Simulation summary

A nanosheet of V2O5 (C2/m) (2-layer) was studied in mBEEF, where its ionization potential equals 9.39 eV.
Within LDA, the (010) surface plane of LaCoC (P2_1/c) (film 6.2 angstroms in thickness) is found to have an ionization potential of 2.68 eV.
The (100) surface of Cs2CuAuCl6 (I4/mmm) (7.1 Å film) was studied in r2SCAN, where its ionization potential equals 6.16 eV.
The (001) surface plane of BiInS3 (Pnma) (film 19.5 angstroms in thickness) was studied in SG4, where its ionization potential equals 5.78 eV.
Within vdW-DF2, the (11-20) surface of Sr2YSbO6 (R-3) (8.8 Å film) is found to have an ionization potential of 5.78 eV.
Within LDA, the (100) surface of SrTeF6 (C2/m) (8.9 Å film) is found to have an ionization potential of 7.80 eV.
The (11-20) surface plane of MgCN2 (R-3m) (film 4.9 angstroms in thickness) was studied in r2SCAN, where its ionization potential equals 5.26 eV.
Within PBEsol, the (10-10) surface plane of LiGaPb2O6 (P-31m) (film 14.0 angstroms in thickness) is found to have an ionization potential of 6.39 eV.
Within PBEsol, a sheet of Ge6SnSe8 is found to have an ionization potential of 5.41 eV.
The (010) surface plane of TlTaSe3 (Pnma) (film 7.2 angstroms in thickness) was studied in PBEsol, where its ionization potential equals 5.59 eV.
The (110) surface of SrPdTe (I41md) (18.8 Å film) was studied in r2SCAN+rVV10, where its ionization potential equals 3.73 eV.
Within HSE06, the (110) surface plane of Ba2MgBi2 (Cmc2_1) (film 9.6 angstroms in thickness) is found to have an ionization potential of 3.06 eV.
The (11-20) surface plane of CsAuF6 (R-3) (film 11.9 angstroms in thickness) was studied in HISS, where its ionization potential equals 11.41 eV.
Within HSE06, the (11-20) surface plane of Cd4SnS4Se (R3m) (film 7.8 angstroms in thickness) is found to have an ionization potential of 5.24 eV.
Within vdW-DF2, the (11-20) surface plane of ordered In0.25Al0.75P0.5Sb0.5 (R3m) (film 6.3 angstroms in thickness) is found to have an ionization potential of 5.39 eV.
Within PBEsol, a nanosheet of NbO2I is found to have an ionization potential of 5.63 eV.
Within HISS, the (100) surface plane of ordered AgGaS0.5Se1.5 (C2) (film 5.4 angstroms in thickness) is found to have an ionization potential of 6.99 eV.
Within r2SCAN, the (100) surface plane of MgLa2SiO6 (I4/m) (film 5.4 angstroms in thickness) is found to have an ionization potential of 5.81 eV.
Within HSE06, the (010) surface of LiSnBr3 (P21/m) (4.3 Å film) is found to have an ionization potential of 6.86 eV.
The (100) surface plane of IrSiTe (P2_1/c) (film 11.5 angstroms in thickness) was studied in revTPSS, where its ionization potential equals 5.05 eV.
Within LDA, the (100) surface of CsRbBi2S4 (C2) (15.7 Å film) is found to have an ionization potential of 4.55 eV.
Within PBEsol, the (11-20) surface plane of Li6NCl3 (P-3m1) (film 7.2 angstroms in thickness) is found to have an ionization potential of 3.48 eV.
Within LDA, the (001) surface plane of NaCrF6 (Fm-3m) (film 4.1 angstroms in thickness) is found to have an ionization potential of 7.39 eV.
Within LDA, the (100) surface plane of CsNaHgTe2 (I-4m2) (film 11.9 angstroms in thickness) is found to have an ionization potential of 4.39 eV.